First-principles data

According to DFT-PBEsol, the band of the O-H stretch of OH bonded to Si (3 modes per cell) at the reacting site before the step O-H* + SiMe3Cl → O-SiMe2Cl* + CH4 on low-cristobalite SiO2(101) (single-silanol coverage: 4.9 nm⁻²) (1.6 nm² surface cell) has a mean length of the bonds involved in the stretch of 0.979 Å.